First-principles data

We ran HISS on a (110)-oriented surface of TaIrZn$_2$ in F$\bar{4}$3m (film 13.1 angstroms in thickness) (remark: doubtful: it includes the strain energy of another functional's geometry) and found that its surface energy is 2.23 J/m2.
We ran HSE06 on a Hg-on-Ag substitution in NaAgC$_2$N$_2$ in R$\bar{3}$m (substitution level 1/4) (remark: doubtful: the k-mesh, or the interpolation on it, may be too coarse) and found that its theoretical widest gap near the Fermi level is 2.919 eV, its net spin moment of the cell is 0.000 μB and its largest spin moment on one atom is 0.000 μB.
When a Mn-on-Ni substitution (4-fold site) in Y$_2$RuNi$_3$Si$_4$ in P$\bar{4}$m2 (substitution level 1/12) is calculated with r²SCAN, the substitution energy is 0.65 eV.
When a (110)-oriented surface of Mg$_2$V$_2$O$_7$ (magnesium pyrovanadate) in C2/m (film 15.1 angstroms in thickness) is calculated with r²SCAN+D3(BJ), the theoretical band gap is 3.05 eV.
When a neutral Au vacancy defect (site 1 of 2) in AuGaTe$_2$ in P1 (32-atom supercell, referenced to the pure elements) is calculated with rVV10, the formation energy is 0.37 eV.
We ran r²SCAN on a Sb-on-Ti substitution (site 1 of 2) in Cu$_2$Ti$_3$O$_8$ in C2/m (substitution level 1/6) (remark: not the ground state) and found that its lattice constant a is 9.764 Å, its lattice constant b is 5.848 Å, its lattice constant c is 5.169 Å, its mean distance from the doped site to its 6 nearest neighbours is 1.988 Å and its change in volume per atom is 3.023 %.
When a (010)-oriented surface of Au$_4$InSn$_2$ in Pbam (film 10.4 angstroms in thickness) is calculated with LDA, the work function is 4.53 eV.
We ran MACE-MPA-0 (machine-learned potential) on an Ag-on-Ru substitution in Mn$_4$RuCo$_3$ in Pmmm (substitution level 1/4) and found that its substitution energy is 1.35 eV.
When a freestanding sheet of PdGeSe$_4$ is calculated with HSE12, the ionization potential is 6.26 eV.
We ran r²SCAN on In2Ga2STe5 in Cm and found that its lattice constant a is 14.13 Å, its lattice constant b is 4.204 Å and its lattice constant c is 12.26 Å.
We ran GGA-PBEsol on BaCoO3 in Cmcm (remark: doubtful) and found that its formation energy is -1.74 eV/atom.
When V$_3$Ir$_4$Al$_8$ in Pm$\bar{3}$m is calculated with r²SCAN, the density of states within about 0.4 eV of the Fermi level is 0.519 states/eV per atom, the spin polarisation near the Fermi level is 45.48 % and the largest spin moment on one atom is 2.180 μB.
When Sn substituting for In in Mg3In in P63/mmc (1 in 12) is calculated with HSE06, the density of states within about 0.4 eV of the Fermi level is 0.385 states/eV per atom.
When MnPd$_2$O$_6$ in P$\bar{3}$1m is calculated with OFR2, the electron effective mass is 0.75 m_e.
We ran rVV10 on Zn substituting for S in β-GaS in P63/mmc (1 in 16) and found that its substitution energy is 3.15 eV.
When Pd2AuSi4 in R-3m is calculated with PET-OMAD-S (machine-learned potential), the volume is 16.1 Å³/atom.